Calculated properties

HSE06 gives sodium copper palladium oxide (Na4CuPd3O8) [C2/m] a sizes of the largest moments within atomic spheres (Cu) of 0.72 μB.

r²SCAN gives the Sr-Mg-Rh-Ir compound Sr2Mg6RhIr [Fm-3m] an energy of formation of -0.26 eV/atom.

r²SCAN with spin–orbit coupling predicts that the Fe-W-Al compound Fe2WAl [P4/mmm] has an orbital moments (spins along c, Fe) of 0.092 μB and an orbital moments (spins along a, Fe) of 0.088 μB.

r²SCAN gives K4Pa3NpN8 [R-3m] an electron mass (in the ab plane) of 4.6 m_e and an electron mass (along c) of 21 m_e.

r²SCAN+rVV10 gives Ag2AsPS4 [P1] an elastic constant (C11) of 41.5 GPa, an elastic constant (C12) of 26.2 GPa, an elastic constant (C13) of 19.6 GPa, an elastic constant (C22) of 35.4 GPa, an elastic constant (C23) of 18.6 GPa and an elastic constant (C33) of 58.7 GPa.

r²SCAN+U predicts that LiMn3(HPO4)2(PO4) [C2/c] has an energy of formation of -2.28 eV/atom.

r²SCAN gives the Zr-Fe-Co compound Zr6FeCo5 [Cmmm] a plasma frequency of 4.24 eV, a rms Fermi velocity of 4.63 ×10⁵ m/s, a resistivity times mean free path of 13.7 ×10⁻¹⁶ Ω m², a lowest plasma frequency of 4.19 eV, a highest plasma frequency of 4.33 eV and a resistivity times mean free path along best axis of 13.2 ×10⁻¹⁶ Ω m².

r²SCAN+rVV10 predicts that C10H14Cl4 [P2_1] has a mean electron mass of 4.30 m_e.

r²SCAN+rVV10 predicts that Tl3MnAl2Te6 [C2/m] has an electrons per atom (filled shells, Te 5s) of 1.7, a band centre from the Fermi level (filled shells, Te 5s) of -11.15 eV, an electrons per atom (filled shells, Te 5p) of 4.4 and a band centre from the Fermi level (filled shells, Te 5p) of -2.63 eV.

r²SCAN gives the La-Ag-Al compound La2Ag4Al5 [Fmmm] an electrons per atom (filled shells, La 5d) of 2.2, a band centre from the Fermi level (filled shells, La 5d) of -2.39 eV, an electrons per atom (filled shells, La 4f) of 0.2, a band centre from the Fermi level (filled shells, La 4f) of -1.78 eV, an electrons per atom (filled shells, Ag 4d) of 9.7 and a band centre from the Fermi level (filled shells, Ag 4d) of -5.83 eV.

r²SCAN gives cerium manganese carbide (Ce2Mn2C3) [C2/m] a resistivity times mean free path along worst axis of 80.9 ×10⁻¹⁶ Ω m².

r²SCAN gives titanium tin carbide (Ti3SnC) [Cmcm] a states at Fermi level with spin-orbit coupling of 0.54 per eV per atom.